Calculated properties

1. monoclinic HfO2, interstitial Mg atom (Mg_i), most stable configuration on the diffusion path: DFT-PBEsol (remark: a rival form or path lies close; not checked against measurements) P_min (q = +2, EF at VBM), lowest principal value of the elastic dipole tensor Pij (P > 0 for expansion) -2.0 eV, intermediate principal value of the elastic dipole tensor (positive = expansive) for charge state +2, Fermi level at the VBM 9.0 eV, largest principal value of the elastic dipole tensor in charge state +2 with the Fermi level at the VBM (positive for lattice expansion) 16.5 eV
2. diamond cubic Si in Fd-3m, #227, interstitial Ir atom (Ir_i), ground-state structure at each charge state q: DD-r2SCAN lowest eigenvalue of the elastic dipole tensor in charge state 0 (positive for lattice expansion) 4.9 eV, P2 (q = 0), elastic dipole tensor eigenvalue with P1 ≤ P2 ≤ P3 (positive for expansion) 6.3 eV, maximum eigenvalue of the elastic dipole tensor Pij for q = 0 (positive = expansive) 10.7 eV
3. 3C-SiC, vacancy-vacancy pair (V_C–V_C), ground-state structure at each charge state q: DD-r2SCAN (remark: not checked against measurements) P_min (q = +2, EF at VBM), lowest principal value of the elastic dipole tensor Pij (P > 0 for expansion) -19.9 eV, intermediate principal value of the elastic dipole tensor (positive = expansive) for charge state +2, Fermi level at the VBM -8.3 eV, largest principal value of the elastic dipole tensor in charge state +2 with the Fermi level at the VBM (positive for lattice expansion) 18.7 eV
4. α-Al2O3 in R-3c, Ni on Al's site, in its lowest form at each charge: DD-r2SCAN (remark: the supercell may bias an open shell's anisotropy; not checked against measurements) P_min (q = -1, EF at VBM), lowest principal value of the elastic dipole tensor Pij (P > 0 for expansion) 2.3 eV, intermediate principal value of the elastic dipole tensor (positive = expansive) for charge state -1, Fermi level at the VBM 11.5 eV, largest principal value of the elastic dipole tensor in charge state -1 with the Fermi level at the VBM (positive for lattice expansion) 11.5 eV
5. wurtzite GaN, N-N pair (N_i–N_i), ground-state structure at each charge state q: DFT-r2SCAN (remark: not checked against measurements) lowest eigenvalue of the elastic dipole tensor in charge state 0 (positive for lattice expansion) 15.3 eV, P2 (q = 0), elastic dipole tensor eigenvalue with P1 ≤ P2 ≤ P3 (positive for expansion) 23.3 eV, maximum eigenvalue of the elastic dipole tensor Pij for q = 0 (positive = expansive) 33.1 eV
6. theta-TaN, Sc dopant on a Ta site (Sc_Ta): RPBE (remark: not checked against measurements) lowest eigenvalue of the elastic dipole tensor (positive for lattice expansion) 0.0 eV, P2, elastic dipole tensor eigenvalue with P1 ≤ P2 ≤ P3 (positive for expansion) 3.8 eV, P1 (elastic dipole principal values ordered P1 ≥ P2 ≥ P3, positive for dilatation of the crystal) 3.8 eV